Relaxed structures from a DFT study of interstitial Zn at the As core of the perfect 60° dislocation in GaAs (F-43m)

They can include metastable forms and reference structures, such as a clean host or a free molecule. Learned potentials proposed many of the starting structures, and made any amorphous part.

The defect in the dipole's cell (As288Ga288Zn, charge +2), relaxed in r2SCAN:
577
Lattice="18.9511 -19.7375 -0.8986 22.6495 19.7375 0.508 0 0 16.0337" pbc="T T T"
As 24.827 -0.432 -0.238
As 23.028 -3.709 0.015
Ga 18.37 -2.889 0.014
Ga 25.333 -2.867 0.01
Ga 23.191 -6.172 0.142
As 16.141 -3.785 0.123
As 20.634 -16.863 0.218
Ga 22.999 -16.013 0.208
As 23.177 -13.551 0.235
Ga 25.533 -12.745 0.236
As 25.602 -10.261 0.222
Ga 20.93 -9.458 0.228
Ga 27.945 -9.42 0.248
As 20.886 -6.998 0.174
As 27.962 -6.908 0.195
As 30.347 -3.433 0.182
As 11.285 -0.689 0.217
Ga 16.118 -16.044 0.276
As 16.273 -13.59 0.338
Ga 18.576 -12.753 0.274
As 18.629 -10.298 0.281
Ga 16.292 -6.231 0.253
Ga 30.307 -5.987 0.26
Ga 14.074 -9.503 0.406
As 14.029 -7.076 0.422
As 11.785 -10.292 0.528
Ga 11.701 -3.119 0.483
Ga 32.887 -2.74 0.492
Ga 9.486 -6.376 0.648
As 7.172 -7.043 0.743
As 40.432 -0.442 0.672
As 33.506 -0.319 0.739
Ga 35.917 0.44 0.698
As 9.49 -3.978 0.79
As 36.457 2.864 0.844
Ga 5.178 -2.852 0.902
Ga 32.136 3.969 1.011
Ga 34.441 7.037 0.971
As 5.702 -0.423 1.103
Ga 1.199 0.439 1.059
As 8.745 2.793 1.115
As 29.9 3.112 1.143
Ga 11.206 3.619 1.092
As 32.128 6.359 1.067
Ga 8.091 0.381 1.166
As 11.261 6.108 1.152
Ga 27.561 7.076 1.242
As 13.653 9.445 1.248
Ga 29.818 10.281 1.175
As 25.312 6.187 1.348
Ga 13.634 6.928 1.281
As 27.525 9.499 1.263
Ga 16.001 10.265 1.333
As 16.069 12.753 1.345
As 14.442 -0.69 1.392
As 16.216 2.786 1.383
Ga 25.444 3.742 1.404
As 18.385 6.128 1.383
Ga 20.699 6.968 1.39
As 20.664 9.43 1.369
Ga 22.971 10.273 1.35
As 23.032 12.731 1.385
Ga 18.43 13.549 1.394
Ga 25.336 13.586 1.351
As 25.514 16.042 1.436
As 23.207 2.857 1.488
Ga 18.534 3.662 1.455
As 18.631 16.014 1.46
Ga 21.005 16.858 1.472
As 21.369 -0.448 1.739
Ga 16.646 0.349 1.667
Ga 23.625 0.421 1.721
As 28.278 -0.358 1.764
As 19.539 -3.729 2.04
Ga 21.813 -2.886 1.991
As 26.612 -3.652 2.057
Ga 15.003 -3.047 2.144
Ga 28.958 -2.768 2.113
Ga 30.271 0.905 2.064
Ga 19.526 -16.027 2.23
Ga 22.028 -12.731 2.242
As 22.092 -10.268 2.233
Ga 24.419 -9.446 2.219
As 24.394 -6.972 2.16
Ga 19.714 -6.185 2.172
Ga 26.72 -6.129 2.176
As 17.195 -16.889 2.268
As 19.704 -13.571 2.271
As 29.109 -10.303 2.268
Ga 17.49 -9.485 2.292
As 17.44 -7.039 2.256
As 31.481 -6.889 2.293
Ga 12.22 0.419 2.286
Ga 15.179 -12.744 2.357
As 15.203 -10.31 2.394
Ga 33.86 -6.127 2.445
Ga 12.88 -6.331 2.454
As 12.79 -3.906 2.471
As 34.024 -3.642 2.502
Ga 10.636 -9.538 2.557
As 10.613 -7.135 2.628
Ga 36.461 -2.868 2.571
As 36.975 -0.437 2.691
Ga 39.356 0.415 2.685
Ga 6.076 -6.216 2.772
Ga 8.463 -3.118 2.839
Ga 32.572 0.728 2.787
As 6.162 -3.78 2.88
Ga 35.459 3.784 2.869
As 12.499 2.776 3.035
As 33.168 3.085 2.984
As 35.536 6.206 2.954
As 2.269 -0.416 3.062
Ga 4.632 0.451 3.102
As 5.173 2.877 3.111
Ga 7.596 3.656 3.131
As 7.735 6.135 3.147
Ga 30.992 7.111 3.094
As 9.019 -0.745 3.164
Ga 28.759 3.904 3.164
As 28.714 6.311 3.228
Ga 10.11 6.914 3.192
As 30.962 9.514 3.158
Ga 12.485 10.319 3.236
Ga 14.948 3.564 3.325
As 14.836 6.067 3.312
As 17.166 9.414 3.345
As 24.111 9.45 3.347
Ga 26.393 10.301 3.283
As 26.429 12.738 3.338
As 26.595 2.913 3.414
As 21.874 6.151 3.399
Ga 17.18 6.93 3.373
Ga 24.156 7.001 3.355
Ga 19.5 10.244 3.372
As 19.572 12.713 3.395
Ga 21.902 13.554 3.398
As 19.751 2.841 3.489
Ga 22.031 3.696 3.474
As 22.103 16.014 3.467
Ga 24.435 16.885 3.454
Zn 13.942 -0.853 3.707
As 17.905 -0.477 3.712
Ga 20.166 0.4 3.697
Ga 27.049 0.499 3.715
As 24.829 -0.432 3.768
As 23.028 -3.709 4.024
Ga 18.369 -2.907 4.032
Ga 25.332 -2.866 4.017
As 20.632 -16.861 4.228
Ga 23 -16.014 4.222
As 23.176 -13.552 4.245
Ga 25.533 -12.749 4.25
As 25.601 -10.264 4.231
Ga 20.927 -9.458 4.237
As 20.884 -6.998 4.184
As 27.961 -6.913 4.201
Ga 23.188 -6.171 4.15
As 16.148 -3.817 4.188
As 30.345 -3.435 4.188
Ga 16.116 -16.044 4.286
As 16.271 -13.59 4.348
Ga 18.574 -12.753 4.284
As 18.627 -10.3 4.291
Ga 27.947 -9.428 4.257
Ga 16.295 -6.252 4.27
Ga 30.305 -5.99 4.266
As 11.221 -0.573 4.321
Ga 14.073 -9.51 4.418
As 14.028 -7.088 4.439
As 11.783 -10.297 4.539
Ga 11.678 -3.017 4.475
Ga 32.886 -2.741 4.499
Ga 9.491 -6.368 4.663
As 40.431 -0.442 4.682
As 33.505 -0.319 4.747
Ga 35.917 0.44 4.706
As 7.175 -7.04 4.752
As 9.5 -3.97 4.801
Ga 5.172 -2.859 4.909
As 36.456 2.864 4.853
Ga 32.134 3.968 5.019
Ga 34.44 7.034 4.981
As 5.704 -0.436 5.103
Ga 8.104 0.35 5.129
Ga 1.196 0.44 5.072
As 8.765 2.752 5.129
Ga 11.277 3.411 5.149
As 32.126 6.356 5.075
As 29.898 3.111 5.152
As 11.296 5.977 5.191
Ga 27.561 7.077 5.25
Ga 29.818 10.284 5.184
Ga 13.633 6.903 5.296
As 13.652 9.428 5.255
As 27.526 9.499 5.271
Ga 15.999 10.258 5.34
As 16.22 2.785 5.41
Ga 25.443 3.743 5.41
As 18.39 6.131 5.392
As 25.312 6.188 5.355
Ga 20.702 6.969 5.397
As 20.665 9.431 5.376
Ga 22.971 10.273 5.358
As 16.067 12.748 5.352
As 23.031 12.73 5.392
Ga 18.429 13.547 5.402
Ga 25.334 13.583 5.359
As 25.509 16.038 5.442
As 23.206 2.858 5.494
Ga 18.535 3.666 5.46
As 18.63 16.012 5.468
Ga 21.004 16.857 5.482
As 21.374 -0.446 5.748
Ga 16.783 0.368 5.711
Ga 23.629 0.422 5.727
As 28.277 -0.357 5.772
As 14.644 -0.737 5.9
Ga 21.817 -2.883 6.001
As 19.546 -3.731 6.056
As 26.611 -3.65 6.063
Ga 28.958 -2.768 6.12
Ga 30.27 0.905 6.075
Ga 19.523 -16.027 6.24
As 22.09 -10.267 6.242
Ga 24.417 -9.445 6.225
As 24.393 -6.971 6.168
Ga 19.715 -6.187 6.185
Ga 26.719 -6.127 6.18
As 17.193 -16.889 6.277
As 19.702 -13.57 6.28
Ga 22.025 -12.73 6.25
As 29.115 -10.319 6.268
Ga 17.491 -9.488 6.306
As 17.442 -7.046 6.276
As 31.481 -6.89 6.298
Ga 15.038 -3.108 6.261
Ga 15.177 -12.743 6.369
As 15.202 -10.308 6.409
Ga 12.87 -6.296 6.452
Ga 33.86 -6.127 6.451
As 12.782 -3.879 6.452
As 34.023 -3.642 6.509
Ga 10.635 -9.534 6.567
As 10.614 -7.133 6.641
Ga 36.461 -2.868 6.579
As 36.974 -0.437 6.699
Ga 39.355 0.414 6.695
Ga 6.077 -6.209 6.78
Ga 8.463 -3.087 6.847
Ga 32.572 0.728 6.795
As 6.167 -3.775 6.886
Ga 35.458 3.784 6.878
As 33.167 3.085 6.993
As 35.534 6.206 6.964
As 9.053 -0.721 7.145
As 2.279 -0.416 7.069
Ga 4.648 0.446 7.108
As 5.185 2.873 7.118
Ga 7.618 3.64 7.142
Ga 30.991 7.112 7.103
As 12.649 2.707 7.199
Ga 28.758 3.905 7.172
As 7.744 6.123 7.151
As 28.713 6.312 7.237
Ga 10.126 6.888 7.184
As 30.961 9.514 7.167
Ga 12.485 10.316 7.238
As 14.87 6.11 7.323
Ga 26.395 10.304 7.291
As 26.431 12.741 7.346
As 26.594 2.914 7.422
Ga 14.984 3.626 7.371
As 21.879 6.158 7.407
Ga 17.201 6.959 7.382
Ga 24.16 7.006 7.363
As 17.179 9.435 7.353
As 24.114 9.454 7.354
Ga 19.51 10.257 7.381
As 19.578 12.722 7.404
Ga 21.907 13.559 7.407
Ga 13.099 0.261 7.459
As 19.761 2.85 7.498
Ga 22.037 3.705 7.48
As 22.108 16.018 7.477
Ga 24.442 16.887 7.464
Ga 20.216 0.414 7.729
Ga 27.047 0.499 7.724
As 17.973 -0.456 7.76
As 24.826 -0.43 7.779
As 23.03 -3.707 8.034
Ga 18.388 -2.893 8.047
Ga 25.334 -2.864 8.026
As 20.634 -16.862 8.233
Ga 23.001 -16.016 8.224
As 23.177 -13.553 8.249
Ga 25.534 -12.75 8.249
As 25.602 -10.264 8.233
Ga 20.927 -9.457 8.247
Ga 27.946 -9.421 8.248
As 20.885 -6.996 8.196
As 27.96 -6.908 8.202
Ga 23.189 -6.17 8.159
As 16.186 -3.844 8.246
As 30.346 -3.433 8.195
Ga 16.116 -16.044 8.294
Ga 18.574 -12.753 8.294
As 18.628 -10.3 8.305
Ga 16.304 -6.272 8.305
Ga 30.306 -5.988 8.271
As 16.271 -13.591 8.357
Ga 14.068 -9.492 8.427
As 14.021 -7.066 8.442
As 11.141 -0.667 8.442
As 11.783 -10.292 8.549
Ga 11.666 -3.039 8.464
Ga 32.886 -2.74 8.506
Ga 9.475 -6.37 8.671
As 40.435 -0.441 8.69
Ga 35.916 0.44 8.715
As 7.166 -7.047 8.761
As 9.486 -3.98 8.801
As 33.505 -0.319 8.755
Ga 5.182 -2.851 8.916
As 36.455 2.863 8.862
Ga 32.134 3.97 9.028
Ga 34.44 7.038 8.991
As 5.723 -0.432 9.113
Ga 1.203 0.439 9.079
Ga 8.137 0.364 9.122
As 8.81 2.768 9.138
As 32.127 6.359 9.084
As 29.898 3.113 9.161
Ga 11.343 3.471 9.182
As 11.305 6.016 9.207
Ga 29.814 10.28 9.194
Ga 13.646 6.931 9.3
Ga 27.56 7.076 9.259
As 13.658 9.448 9.263
As 27.523 9.498 9.28
Ga 16.006 10.271 9.348
As 16.253 2.834 9.428
Ga 25.444 3.745 9.42
As 18.405 6.152 9.401
As 25.311 6.189 9.365
Ga 20.713 6.983 9.407
As 20.673 9.442 9.385
Ga 22.979 10.28 9.367
As 23.037 12.737 9.401
As 16.071 12.757 9.361
Ga 18.433 13.553 9.411
Ga 25.34 13.588 9.367
As 14.494 -0.561 9.5
As 23.208 2.861 9.504
Ga 18.56 3.689 9.476
As 18.632 16.017 9.477
As 25.519 16.042 9.453
Ga 21.007 16.859 9.491
Ga 16.71 0.395 9.676
Ga 23.64 0.427 9.749
As 21.389 -0.443 9.777
As 28.277 -0.356 9.781
Ga 21.825 -2.883 10.017
As 19.553 -3.723 10.073
As 26.613 -3.648 10.071
Ga 28.96 -2.767 10.128
Ga 30.27 0.906 10.082
Ga 19.524 -16.028 10.245
As 22.093 -10.268 10.248
Ga 24.419 -9.444 10.229
As 24.396 -6.971 10.175
Ga 19.718 -6.18 10.197
Ga 26.72 -6.125 10.185
Ga 14.956 -2.936 10.155
As 17.194 -16.89 10.284
As 19.704 -13.573 10.288
Ga 22.027 -12.731 10.255
As 29.108 -10.281 10.266
Ga 17.494 -9.491 10.324
As 17.45 -7.05 10.303
As 31.483 -6.88 10.307
Ga 15.177 -12.74 10.376
As 15.202 -10.304 10.412
Ga 12.879 -6.271 10.464
Ga 33.863 -6.122 10.461
As 12.766 -3.847 10.46
As 34.025 -3.638 10.518
Ga 10.639 -9.521 10.576
As 10.62 -7.116 10.645
Ga 36.462 -2.866 10.588
As 36.976 -0.436 10.708
Ga 39.357 0.414 10.702
Ga 6.088 -6.192 10.789
Ga 8.499 -3.056 10.848
Ga 32.571 0.729 10.803
As 6.194 -3.752 10.894
Ga 35.458 3.784 10.886
As 33.167 3.085 11.001
As 35.536 6.207 10.972
As 2.285 -0.414 11.078
Ga 4.656 0.45 11.109
As 5.186 2.877 11.12
Ga 7.617 3.647 11.129
Ga 30.994 7.117 11.112
As 9.084 -0.665 11.193
As 12.656 2.748 11.229
Ga 28.759 3.908 11.182
As 7.742 6.134 11.152
As 28.715 6.315 11.246
Ga 10.108 6.946 11.167
As 30.966 9.521 11.175
Ga 12.487 10.331 11.244
Ga 13.262 0.299 11.343
As 14.877 6.14 11.331
Ga 26.4 10.312 11.301
As 26.596 2.916 11.431
Ga 14.984 3.664 11.37
As 21.882 6.161 11.417
Ga 17.211 6.974 11.389
Ga 24.163 7.009 11.373
As 17.184 9.447 11.362
As 24.118 9.459 11.364
Ga 19.515 10.264 11.389
As 19.581 12.729 11.413
As 26.44 12.751 11.356
Ga 21.911 13.563 11.415
As 19.764 2.858 11.511
Ga 22.042 3.706 11.493
As 22.112 16.021 11.485
Ga 24.446 16.889 11.471
As 17.903 -0.446 11.743
Ga 20.168 0.414 11.726
Ga 27.054 0.501 11.737
As 24.835 -0.431 11.794
As 23.037 -3.709 12.046
Ga 18.36 -2.879 12.046
Ga 25.34 -2.866 12.037
As 20.633 -16.862 12.24
Ga 22.999 -16.014 12.226
As 25.602 -10.259 12.24
As 20.89 -6.998 12.203
As 27.96 -6.898 12.211
Ga 23.194 -6.172 12.169
As 16.123 -3.753 12.173
As 30.347 -3.43 12.205
Ga 16.117 -16.044 12.302
As 23.176 -13.551 12.255
Ga 18.578 -12.758 12.303
Ga 25.531 -12.745 12.251
As 18.634 -10.307 12.315
Ga 20.932 -9.458 12.254
Ga 27.941 -9.406 12.256
Ga 16.283 -6.204 12.288
Ga 30.308 -5.983 12.281
As 16.273 -13.59 12.363
Ga 14.073 -9.493 12.431
As 14.026 -7.065 12.443
As 11.298 -0.625 12.368
Ga 11.678 -3.043 12.503
Ga 32.887 -2.739 12.516
As 11.787 -10.289 12.554
Ga 9.485 -6.356 12.676
As 40.435 -0.441 12.698
Ga 35.917 0.44 12.723
As 7.174 -7.036 12.769
As 9.489 -3.959 12.816
As 33.506 -0.318 12.763
Ga 5.19 -2.845 12.921
As 36.457 2.864 12.87
Ga 32.136 3.97 13.037
Ga 34.442 7.039 12.997
As 5.733 -0.422 13.123
Ga 1.202 0.44 13.085
As 8.791 2.801 13.141
Ga 11.287 3.605 13.13
As 32.129 6.36 13.092
Ga 8.141 0.39 13.157
As 29.9 3.113 13.169
As 11.279 6.105 13.184
Ga 29.819 10.287 13.201
Ga 13.643 6.948 13.304
Ga 27.562 7.08 13.268
As 13.658 9.46 13.273
As 27.527 9.502 13.289
As 16.247 2.848 13.424
Ga 25.445 3.745 13.43
As 18.402 6.155 13.41
As 25.313 6.19 13.374
Ga 20.713 6.984 13.417
As 20.673 9.443 13.394
Ga 16.007 10.275 13.358
Ga 22.979 10.281 13.376
As 23.038 12.738 13.41
As 16.072 12.761 13.371
Ga 18.434 13.554 13.42
Ga 25.342 13.591 13.375
As 14.47 -0.538 13.5
As 23.208 2.86 13.515
Ga 18.561 3.695 13.488
As 18.633 16.018 13.486
As 25.524 16.046 13.46
Ga 21.007 16.86 13.499
Ga 16.694 0.423 13.693
As 21.367 -0.444 13.77
As 28.281 -0.356 13.793
Ga 23.625 0.423 13.75
Ga 21.815 -2.882 14.016
As 19.541 -3.725 14.064
As 26.616 -3.651 14.084
Ga 28.962 -2.767 14.14
Ga 30.272 0.908 14.094
Ga 24.422 -9.446 14.241
As 24.398 -6.973 14.186
Ga 19.715 -6.181 14.198
Ga 26.723 -6.128 14.2
Ga 14.952 -2.922 14.154
As 17.195 -16.889 14.292
Ga 19.527 -16.029 14.255
As 19.707 -13.574 14.298
Ga 22.03 -12.732 14.265
As 22.095 -10.269 14.258
As 29.102 -10.265 14.276
Ga 17.49 -9.479 14.318
As 17.439 -7.031 14.279
As 31.482 -6.879 14.318
Ga 15.179 -12.741 14.382
As 15.204 -10.305 14.418
Ga 12.887 -6.299 14.471
Ga 33.863 -6.122 14.471
As 12.785 -3.872 14.472
As 34.025 -3.638 14.527
Ga 10.64 -9.527 14.581
As 10.622 -7.122 14.649
Ga 36.462 -2.866 14.596
Ga 12.551 0.434 14.572
As 36.975 -0.436 14.716
Ga 39.356 0.415 14.71
Ga 6.083 -6.202 14.797
Ga 32.574 0.729 14.813
As 6.176 -3.762 14.907
Ga 8.477 -3.081 14.866
Ga 35.46 3.785 14.894
As 33.169 3.086 15.009
As 35.537 6.208 14.979
As 2.281 -0.415 15.085
Ga 4.65 0.453 15.115
As 12.522 2.833 15.135
As 5.175 2.882 15.127
Ga 7.595 3.662 15.133
Ga 30.994 7.115 15.12
As 9.006 -0.687 15.232
Ga 28.759 3.907 15.19
As 7.733 6.145 15.162
Ga 10.091 6.971 15.176
As 30.966 9.519 15.182
As 14.847 6.102 15.337
As 28.716 6.314 15.254
Ga 12.487 10.333 15.256
Ga 26.397 10.308 15.309
As 26.596 2.914 15.44
Ga 14.948 3.61 15.361
As 21.878 6.156 15.426
Ga 17.19 6.949 15.398
Ga 24.16 7.006 15.382
As 17.172 9.429 15.371
As 24.115 9.456 15.373
Ga 19.506 10.253 15.398
As 19.576 12.72 15.421
As 26.435 12.747 15.364
Ga 21.907 13.558 15.423
As 19.759 2.849 15.518
Ga 22.037 3.701 15.502
As 22.109 16.017 15.493
Ga 24.444 16.888 15.478
As 17.894 -0.459 15.746
Ga 20.161 0.405 15.73
Ga 27.048 0.499 15.742
